DFT results

crystal  symmetry  method  remark  E_form [eV/atom]  experiment
Ag3In2Ge2  No. 12  DFT-PBE  -  0.12  -
Mg2PBr  No. 187  DFT (LDA)  -  -0.85  -
C5Si7  No. 8  DFT-PBEsol  -  0.31  -
Cd4CaBaSb4  No. 10  DFT (r2SCAN)  doubtful: it includes the strain energy of another functional's geometry  -0.63  -
GaInAsSb  R3m  DFT (r2SCAN)  doubtful: it includes the strain energy of another functional's geometry  -0.33  -
CuNi2S4  Fd-3m  WC  doubtful: it includes the strain energy of another functional's geometry  -0.40  -
NiCoGeSi  No. 25  DFT-PBEsol  -  -0.37  -
MgGeO2  No. 99  rev-vdW-DF2  -  -1.81  -
cubic GeTe  Fm-3m  DFT (r2SCAN)  -  0.01  GeTe (R3m): formation enthalpy = -33.5 kJ/mol
NbTa2N3  No. 155  DFT (r2SCAN)  -  -1.34  -
Ag2BaO2  No. 141  DFT-PBEsol  -  -1.16  -
Cd2SeTe  P3m1  PET-OMat-S (machine-learned potential)  -  -0.53  -
NbGaSr2O6  No. 123  DFT-PBEsol  -  -2.79  -
δ-Pd2Al3  -  MACE-MPA-0 (machine-learned potential)  -  -0.75  -
Dy2O2Te  I4/mmm  MACE-MPA-0 (machine-learned potential)  -  -3.09  -
Ag2Sc  No. 139  WC  doubtful: it includes the strain energy of another functional's geometry  -0.33  -
Ni9Pt2Fe  No. 123  DFT-PBEsol  doubtful: it includes the strain energy of another functional's geometry  -0.04  -
Ga3InSe4  No. 156  SevenNet-0+D3(BJ) (machine-learned potential)  -  -0.54  -
LaPtSb  P-6m2  DFT-PBE  -  -1.17  -
WTa3S8  No. 65  DFT-PBEsol  -  -0.84  -
VCaPbO4  No. 107  DFT-PBE  doubtful: it includes the strain energy of another functional's geometry  -2.17  -
VHfSe4  No. 166  DFT-PBEsol  -  -0.68  -
In2MnSr  No. 129  DFT-PBEsol  -  0.07  -
TiNbSr2O6  No. 87  SevenNet-l3i5 (machine-learned potential)  -  -2.96  -